InGaZnO4 [P2/m], Al on Zn's site next to interstitial O, Ga and Zn ordered in rows, charge -1, C1 symmetry, local vibrational mode: the 4th highest of 5 found about its light atoms / r2SCAN (remark: its lab check passed, but had no case like this; further local modes may be missing) / change in harmonic vibrational frequency upon ¹⁸O labeling of the ¹⁶O atom of the defect: -2.6 1/cm
low-cristobalite SiO₂(101) carrying 4.9 single (Q³) SiOH groups per 100 Å², reaction O-H* + SiH2(NHtBu)2 → O-SiH(NHtBu)2* + H2 (first ligand exchange), 1.63 nm² supercell / r²SCAN+rVV10 (remark: charges from the smooth valence density) / atoms-in-molecules (Bader) charge on the reacting oxygen in the activated complex: -1.52 e / atoms-in-molecules (Bader) charge on the reacting silicon in the activated complex: 2.95 e